Computed values

formula  space group  theory  EFG Vzz (As) [×10²¹ V/m²]  EFG asymmetry parameter η at the As site  abs(CQ) for As [MHz]  maximum arsenic nuclear quadrupole resonance (NQR) frequency [MHz]  EFG Vzz (N) [×10²¹ V/m²]  EFG asymmetry parameter η at the N site
Sr4As2N  I4/mmm  r²SCAN+rVV10  -2.49  0.00  18.7  9.36  -0.19  0.00